Q: What does HSE06 ΔSCF on r2SCAN+rVV10 geometries give for a C atom (in a molecule with no bond to the surface; bonded to O and Co; one of 6 alike) of intact adsorbed dicobalt hexacarbonyl tert-butylacetylene on CH₃-terminated amorphous SiO₂ (4.1 Si-CH₃ nm⁻²) (coverage 0.69 per nm²) (remark: its lab check passed, but had no case like this; one small patch, and a learned potential made the glass; less sure, as electrons probably drifted into a level that the hole pulls down)?
A: The C 1s XPS peak position on a binding-energy scale zeroed at the adsorbate-free surface's vacuum level and calibrated with one measured line is 292.68 eV.